Calculated properties

## bilayer of a-ZrO2 on top of a-Al2O3, Zr atom (bonded to 6 O at 2.06 to 2.33 Å and 1 Al at 3.19 Å; 2.3 Å from the defect's centre; 0.6 Å into the amorphous ZrO2 from the interface) at an O vacancy (charge 0; 0.9 Å into the amorphous Al2O3 from the interface) in a stack
HSE results
remark: one small model of the interface; includes a wider rearrangement of the stack
intrinsic-atomic-orbital (IAO) charge of Zr (ground state): 1.53 e